Calculations on the (110) surface of Mg2GeSiN4 (Pmn21) (8.4 Å film) with GGA-PBEsol yield an E_surf of 1.6 J/m^2.
With HSEsol, we obtain for the (100) surface plane of ZrNbSb (Pnma) (11.0 Å film) (remark: doubtful: it includes the strain energy of another functional's geometry) an E_surf of 2.4 J/m^2.